Simulation summary

Calculations on tetragonal LaYTe (I4/mmm) with PBE yield a volume of 29.2 Å³/atom.
With r²SCAN+rVV10, we obtain for CdIn2Se4 (P-42m) a volume of 28.6 Å³/atom.
With r²SCAN+rVV10, we obtain for cubic Lu3MgN (Pm-3m) a density of 8.95 g/cm³, a cohesive energy of 4.92 eV/atom and a states at Fermi level of 0.731 per eV per atom.
With r²SCAN+rVV10, averaged at 300 K, we obtain for orthorhombic CsGeIBr2 (P2_12_12_1) a mean hole mass of 1.91 mₑ.
Calculations on trigonal ScAgCdP2 (P3m1) with r²SCAN+rVV10 yield a magnetic moment of 0.00 μB/atom.
Calculations on tetragonal LaNiSb2 (P4/nmm) with r²SCAN yield a density of 7.43 g/cm³, an energy above competing phases of 43 meV/atom, a cohesive energy of 4.27 eV/atom and a states at Fermi level of 0.66 per eV per atom.
Calculations on tetragonal RbBrF4 (I4/mcm) with r²SCAN yield a Fröhlich coupling α of the electrons of 6.88, a Fröhlich coupling α of the holes of 24.10, a mean energy of the longitudinal polar phonons of 33 meV, an electronic permittivity behind the polarons of 2.22 and a static permittivity behind the polarons of 5.4.
Calculations on hexagonal AsI3 (P6_3/mmc) with r²SCAN+D4 yield a formation energy of 0.02 eV/atom. Experiment gives AsI3 (D0_5, trigonal, R-3) a formation enthalpy of -58.2 kJ/mol (298 K).